Simulation summary

With HSE06 ΔSCF, we obtain for a Si atom (bonded to 3 O at 1.63 to 1.65 Å and 1 Si at 2.43 Å; 1.4 Å from the defect's centre; 4.5 Å into the amorphous SiO2 from the interface) at an O vacancy (charge 0; 5.2 Å into the amorphous SiO2 from the interface) in a stack of SiO2 film on Si3N4 (remark: atoms' shifts narrowly missed their lab check; one small model of the interface; the frozen core made Si's shifts 12% too large in test molecules) a ΔE_B(Si 2p) relative to the same atom in the defect-free system of -0.61 eV. With HSE06 ΔSCF on r²SCAN geometries, we obtain for Si_Ga-Zn_Ga in CuAu-I ordered InGaAs2 [P-4m2, No. 115] (In and Ga in alternate (001) planes (the real alloy is mostly random), charge 0, atom: Si with 4 As at 2.37 to 2.41 Å, part of the defect) (remark: such values missed their lab check; one k-point can split like atoms by about 0.3 eV; the frozen core may make Si's shifts 10 to 20% too large) a Si 2p core-level shift with respect to Si_Ga in the +1 charge state of -0.27 eV. Calculations on a Si atom (bonded to 1 O at 1.66 Å and 3 Si at 2.35 to 2.39 Å; 5.2 Å from the defect's centre; 1.0 Å into the Si from the interface) at interstitial H (charge -1; 1.3 Å into the amorphous SiO2 from the interface) in a stack of SiO2/Si(110) interface with PBEsol ΔSCF on HSE06 geometries (remark: atoms' shifts narrowly missed their lab check; one small model of the interface; the frozen core made Si's shifts 12% too large in test molecules) yield a ΔE_B(Si 2p) relative to the same atom in the defect-free system of -0.19 eV, an initial-state Si 2p binding energy shift relative to the same atom in the defect-free structure of -0.18 eV and a Si 2p chemical shift due to final-state effects, relative to the same atom in the defect-free system of -0.01 eV. With HSE06 ΔSCF, we obtain for a Si atom (bonded to 3 C at 1.82 to 1.83 Å; 2.1 Å from the defect's centre; 6.1 Å into the 4H-SiC from the interface at the C face (000-1) of 4H-SiC) at a C vacancy (charge +2; 6.4 Å into the 4H-SiC from the interface at the Si face (0001) of 4H-SiC) in a stack of SiO2/4H-SiC stack with (0001) and (000-1) interfaces (remark: atoms' shifts narrowly missed their lab check; one small model of the interface; the frozen core made Si's shifts 12% too large in test molecules) a ΔE_B(Si 2p) relative to the mean E_B inside the 4H-SiC without the defect of 1.23 eV. With r²SCAN ΔSCF on HSE06 geometries, we obtain for a Si atom (bonded to 3 N at 1.73 to 1.77 Å and 1 Si at 2.38 Å; 1.4 Å from the defect's centre; 5.7 Å into the amorphous Si3N4 from the interface at the N face (000-1) of GaN) at an N vacancy (charge +1; 5.3 Å into the amorphous Si3N4 from the interface at the N face (000-1) of GaN) in a stack of Si3N4/GaN stack with interfaces on the polar GaN faces (remark: atoms' shifts narrowly missed their lab check; one small model of the interface; includes a wider rearrangement of the stack; atoms move off their sites; a bond of the stack has broken; the frozen core made Si's shifts 12% too large in test molecules) a ΔBE(Si 2p) vs. the interior mean of defect-free amorphous Si3N4 of -0.66 eV. Calculations on a Si atom (bonded to 4 N at 1.73 to 1.80 Å; 1.8 Å from the defect's centre; 1.2 Å into the amorphous Si3N4 from the interface at the N face (000-1) of Al0.25Ga0.75N) at an N dangling bond (backed by two Ga and one Al) (charge +1; 0.6 Å into the Al0.25Ga0.75N from the interface at the N face (000-1) of Al0.25Ga0.75N) in a stack of Si3N4/Al0.25Ga0.75N stack with interfaces on the polar Al0.25Ga0.75N faces with r²SCAN ΔSCF on HSE06 geometries (remark: atoms' shifts narrowly missed their lab check; one small model of the interface; the defect has rebonded away from its first site; the frozen core made Si's shifts 12% too large in test molecules) yield a ΔBE(Si 2p) vs. the interior mean of defect-free amorphous Si3N4 of 0.58 eV. With PBEsol ΔSCF on HSE06 geometries, we obtain for a Si atom (bonded to 4 O at 1.61 to 1.66 Å; bonded to the added O; 1.7 Å into the amorphous SiO2 from the interface) at interstitial O (charge -2; 0.4 Å into the amorphous SiO2 from the interface) in a stack of Al2O3 on SiO2 (both amorphous) (remark: atoms' shifts narrowly missed their lab check; one small model of the interface; includes a wider rearrangement of the stack; atoms move off their sites; a lower structure may be missing; the frozen core made Si's shifts 12% too large in test molecules) a ΔBE(Si 2p) vs. the interior mean of defect-free amorphous SiO2 of -1.48 eV, a ΔE_init(Si 2p) relative to the mean binding energy inside defect-free a-SiO2 of -1.31 eV and a Si 2p binding energy shift arising from final-state effects, relative to the average line inside the amorphous SiO2 in the absence of the defect of -0.17 eV. With PBEsol ΔSCF on r²SCAN geometries, we obtain for Mg_Al-Si_Al in rhombohedral perovskite LaAlO3 (charge 0, atom: Si with 6 O at 1.75 to 1.83 Å, part of the defect) (remark: such values missed their lab check; the frozen core may make Si's shifts 10 to 20% too large) a Si 2p core-level shift with respect to Si_Al in the +1 charge state of -0.20 eV.